| Compound | Case | Functional | Shortest adsorbate–surface Hf–W distance [Å] |
|---|---|---|---|
| Hf(OiPr)4 adsorbed on bare W(110) | associative (non-dissociative) adsorption at 0.67 nm⁻² | rev-vdW-DF2 | 2.81 |